DFT results

compound	system	functional	remark	result
Pm-3m CsHgF3(110) on F-43m ZnS(110)	-	r²SCAN+rVV10	-	work of separation W_sep 0.93 J m-2; shortest nearest-neighbor distance across the interface 1.92 Å; dipole-induced potential shift at the interface -0.74 eV
c-BN(100) on top of rhombohedral GeTe(11-20)	-	r²SCAN+rVV10	-	work of separation W_sep 0.87 J m-2; shortest nearest-neighbor distance across the interface 1.96 Å; dipole-induced potential shift at the interface -0.22 eV
4H-SiC with an Y0.8Mg0.2O1.4 overlayer	-	dielectric-dependent PBE0	a learned potential made the glass	calculated band gap of the dielectric 5.812 eV
MoSi2(001) on top of TiAl3(001)	-	r²SCAN+rVV10	-	work of separation W_sep 3.63 J m-2; shortest nearest-neighbor distance across the interface 2.37 Å; Φ(film) − Φ(substrate) 0.28 eV
Si-terminated Mo5Si3(110)–Ni(111) interface	-	r²SCAN+rVV10	this method failed its lab check	work of separation W_sep 4.50 J m-2; Wad (capped at 2γ_metal) 4.50 J m-2; equilibrium contact angle 35 deg
PbHfO3/SrZr0.75Ti0.25O3 on PbHfO3(001)	-	a dielectric-dependent hybrid+SOC	-	ΔEv (first layer relative to the second layer) 0.982 eV; calculated band gap Eg of the first layer 3.484 eV; calculated band gap Eg of the second layer 4.640 eV
MoB(001) on top of MgTa2O6(100)	-	r²SCAN+rVV10	-	shortest nearest-neighbor distance across the interface 2.08 Å; dipole-induced potential shift at the interface -0.84 eV
4H-SiC with an Al0.7Zr0.3O1.65 overlayer	-	r²SCAN with hybrid band edges	a learned potential made the glass; this method failed a lab check: barrier for electrons	electron barrier height 1.207 eV
substitutional C on the Si site at the CoSi2(001)/Si(001) interface, sevenfold structure	sheet concentration of 0.84×10¹⁴ atoms/cm²	DFT (r2SCAN)	another sort of site lies lower; the contact is strongly strained; an idealized interface; this method failed its lab check	energy of segregation from the silicon interior to the interface 0.00 eV; energy of segregation to the interface from within CoSi2 -2.08 eV
Mg in place of Ga at the interface of Pd(001) on GaAs(001)	1.56×10¹⁴ per cm²	DFT (r2SCAN)	an idealized interface; this method failed its lab check on Si and Ge	energy at the Ga site in bulk GaAs relative to the main interface site 0.51 eV; dopant energy when replacing gallium in the seventh atomic layer on the GaAs side, referenced to the principal interface site 0.39 eV; relative energy (substituting for Ga in atomic layer 3 of GaAs, vs. main interface site) 0.00 eV; total energy with the impurity replacing Ga in the first atomic layer of GaAs minus that with it at the main interface site 0.36 eV
S-for-As substitution at the Ag/GaAs interface, Ag(110) on GaAs(110)	sheet concentration of 2.2×10¹⁴ atoms/cm²	DFT (r2SCAN)	the reference site may not be converged; a lone dopant may differ; an idealized interface; this method failed its lab check on Si and Ge	energy of segregation to the interface from within GaAs -1.15 eV
CoSi2/Si(110) interface, with Ag segregation	-	r²SCAN with HSE06 band edges	this method failed its lab check	Schottky barrier height for electrons 0.50 eV; Schottky barrier height for holes 0.62 eV
Ga0.75Al0.25N/Al0.9375In0.0625N interface, (0001) orientation, at the in-plane lattice constant of AlN	-	HSE06+SOC	this method failed a lab check: barrier for holes	ΔEv (first layer relative to the second layer) 0.460 eV
crystalline HfNbC2/ZrO2 gate stack, with 4.5 interfacial O atoms per nm²	-	DFT (r2SCAN)	a learned potential made the glass	work function of the metal surface exposed by separating the interface 4.992 eV
crystalline Mo3NbC4/HfO2 gate stack, with 2 interfacial O atoms per nm²	-	DFT (r2SCAN)	a learned potential made the glass	work function of the metal surface exposed by separating the interface 5.133 eV; work of adhesion Wad for rigid separation 3.002 J m-2
YIr/InGaAs2(001) interface	-	DFT (r2SCAN)	-	interface energy -0.28 J m-2